| Compound | Space group | Theory | Result |
|---|---|---|---|
| trichloroisocyanuric acid | Cmcm, #63 | r²SCAN+D4 | total magnetic moment per atom 0.00 μ_B/atom |
| BaLaNiRuO6 | I-4, #82 | r2SCAN | D_calc 7.07 g cm⁻³; atomization energy per atom 5.68 eV atom⁻¹ |
| CsCdScTe3 | Cmcm | r2SCAN | total magnetic moment per atom 0.00 μ_B/atom |
| Ta3TeI7 | P3m1, #156 | vdW-DF-cx | D_calc 7.57 g cm⁻³; formation energy with respect to competing phases -35 meV atom⁻¹ |
| 3R-tantalum carbosulfide | - | r²SCAN+rVV10 | D_calc 9.12 g cm⁻³; atomization energy per atom 7.19 eV atom⁻¹; DOS at E_F 0.27 per eV per atom |
| Mn3FeO4F4 | C2, #5 | r²SCAN+U | maximum local magnetic moment 3.94 μB; spontaneous magnetization 0.63 T; lowest energy among non-FM spin configurations, referenced to FM -43 meV per magnetic atom |
| RbCoO3 | P63/mmc, #194 | r2SCAN | maximum local magnetic moment 1.14 μB; spontaneous magnetization 0.32 T; abs((N_↑ − N_↓)/(N_↑ + N_↓)) at E_F 100 %; lowest energy among non-FM spin configurations, referenced to FM 2 meV per magnetic atom |
| ThMgSi | I4/mmm | r2SCAN | bulk modulus B_0 83 GPa |